Calculated properties

When an O atom (neighbours In at 2.12 Å (which has 5 O), In at 2.14 Å (5 O), Zn at 2.15 Å (4 O), In at 2.19 Å (5 O); 2.6 Å from the defect) at an O vacancy with one H 3.6 Å away (charge -1; as H on metal; the missing O was bonded to 1 In and 3 Zn; the metals nearest to the vacant site are In at 2.0 Å, Zn at 2.1 Å, In at 2.4 Å, In at 2.6 Å and Zn at 3.1 Å) in amorphous In-Zn-O with In:Zn = 1:1 is calculated with LAK on r²SCAN geometries (remark: such values missed their lab check; a learned potential made the glass; it may ionize in a larger cell; metals trap two of the electrons, and in HSE06 such forms are almost never as stable as charge +1), the electric quadrupole coupling constant C_Q of the O-17 nucleus is 2.80 MHz and the electric field gradient asymmetry parameter is 0.86.
When an O atom (bonded to 3 Ga; 2.72 Å from the defect) at an O vacancy with one H 3.7 Å away (charge -1; as H on metal; the missing O was bonded to 1 In and 2 Ga; the metals nearest to the vacant site are In at 1.5 Å, In at 2.0 Å, In at 2.4 Å, In at 3.3 Å and Ga at 3.3 Å) in amorphous In-Ga-O with In:Ga = 1:1 is calculated with HSE06 on r²SCAN geometries (remark: such values missed their lab check; a learned potential made the glass; it may ionize in a larger cell; metals trap two of the electrons, and in HSE06 such forms are almost never as stable as charge +1), the electric quadrupole coupling constant C_Q of the O-17 nucleus is 5.88 MHz.
When an O atom (bonded to 1 In and 3 Zn; 3.26 Å from the defect) at an O vacancy holding one H (charge +1; as H on metal; the missing O was bonded to 4 Zn; nearest metals Zn at 1.9 Å, Zn at 2.0 Å, Zn at 2.0 Å, Zn at 3.0 Å and Zn at 3.5 Å) in amorphous In-Zn-O with In:Zn = 1:3 is calculated with LAK on r²SCAN geometries (remark: such values missed their lab check; a learned potential made the glass), the electric quadrupole coupling constant C_Q of the O-17 nucleus is 2.85 MHz.
We ran HSE06 on r²SCAN geometries on an O atom (bonded to 1 In and 2 Ga; 3.09 Å from the defect) at an O vacancy (charge +2; the missing O was bonded to 2 In, 1 Ga and 1 Zn; nearest metals Zn at 2.0 Å, Ga at 2.5 Å, In at 2.6 Å, In at 2.7 Å and Ga at 2.8 Å) in In-Ga-Zn oxide (amorphous, 2:1:2 metal atomic ratio) (remark: such values missed their lab check; a learned potential made the glass) and found that its electric quadrupole coupling constant C_Q of the O-17 nucleus is 6.36 MHz.
We ran LAK on r²SCAN geometries on an O atom (bonded to 4 In at 2.15 to 2.33 Å) in amorphous In-Ga-Zn oxide (In:Ga:Zn = 10:1:1) (defect-free, quenched sample 6) (remark: such values missed their lab check; a learned potential made the glass) and found that its electric quadrupole coupling constant C_Q of the O-17 nucleus is -1.47 MHz.
When an O atom (bonded to 3 In and 1 Zn at 2.06 to 2.29 Å) in In-Ga-Zn oxide (amorphous, 4:1:1 metal atomic ratio) (defect-free quenched configuration #7) is calculated with r²SCAN with semicore states (remark: such values missed their lab check; a learned potential made the glass; the sign means little, as η is near 1), the electric quadrupole coupling constant C_Q of the O-17 nucleus is -2.57 MHz.
We ran DFT (r2SCAN) on an O atom (bonded to 2 Ga and 2 Zn; 3.87 Å from the defect) at interstitial H (charge -1; as H on metal; nearest metals Zn at 1.6 Å, Zn at 1.8 Å, Zn at 3.1 Å, Zn at 3.2 Å and Ga at 3.3 Å) in amorphous Ga-Zn-O with Ga:Zn = 1:5 (remark: such values missed their lab check; a learned potential made the glass; usually not the lowest form at this charge; the sign means little, as η is near 1) and found that its electric quadrupole coupling constant C_Q of the O-17 nucleus is -3.85 MHz and its electric field gradient asymmetry parameter is 0.99.
We ran HSE06 on r²SCAN geometries on an O atom (bonded to 2 In and 2 Zn; 2.49 Å from the defect) at an O vacancy with one H 2.6 Å away (charge -1; as H on metal; the missing O was bonded to 1 In, 1 Ga and 2 Zn; the metals nearest to the vacant site are Ga at 1.6 Å, In at 1.7 Å, Zn at 2.2 Å, Zn at 2.3 Å and Zn at 3.6 Å) in amorphous In-Ga-Zn oxide (In:Ga:Zn = 2:1:1) (remark: such values missed their lab check; a learned potential made the glass; metals trap two of the electrons, and in HSE06 such forms are almost never as stable as charge +1) and found that its electric quadrupole coupling constant C_Q of the O-17 nucleus is 2.97 MHz.
We ran LAK on r²SCAN geometries on an O atom (bonded to 1 In and 2 Ga; 2.72 Å from the defect) at an O vacancy (charge 0; the missing O was bonded to 1 In and 2 Ga; nearest metals Ga at 1.6 Å, Ga at 2.1 Å, In at 2.2 Å, Ga at 3.0 Å and Ga at 3.3 Å) in amorphous In-Ga-O with In:Ga = 1:5 (remark: such values missed their lab check; a learned potential made the glass) and found that its electric quadrupole coupling constant C_Q of the O-17 nucleus is -4.32 MHz.
When an O atom (bonded to 2 In and 1 Ga; 2.97 Å from the defect) at an O vacancy with one H 2.7 Å away (charge -1; as H on metal; the missing O was bonded to 1 In and 2 Ga; the metals nearest to the vacant site are Ga at 0.8 Å, In at 2.3 Å, Ga at 2.8 Å, Ga at 3.2 Å and Ga at 3.5 Å) in amorphous In-Ga oxide (In:Ga = 1:2) is calculated with DFT (r2SCAN) (remark: such values missed their lab check; a learned potential made the glass; metals trap two of the electrons, and in HSE06 such forms are almost never as stable as charge +1; the sign means little, as η is near 1), the electric quadrupole coupling constant C_Q of the O-17 nucleus is 4.68 MHz and the electric field gradient asymmetry parameter is 0.99.
When an O atom (bonded to 1 In and 3 Zn; 3.80 Å from the defect) at interstitial H (charge +1; as a hydroxyl; nearest metals Zn at 2.4 Å, Zn at 2.5 Å, Zn at 2.6 Å, In at 2.7 Å and Zn at 3.0 Å) in amorphous In-Zn-O with In:Zn = 1:2 is calculated with DFT (r2SCAN) (remark: such values missed their lab check; a learned potential made the glass), the electric quadrupole coupling constant C_Q of the O-17 nucleus is 2.35 MHz and the electric field gradient asymmetry parameter is 0.59.
When an O atom (bonded to 3 Ga at 1.80 to 2.13 Å) in amorphous Ga2O3 (defect-free, quenched sample 8) is calculated with r²SCAN with semicore states (remark: such values missed their lab check; a learned potential made the glass; the sign means little, as η is near 1), the electric quadrupole coupling constant C_Q of the O-17 nucleus is 5.19 MHz.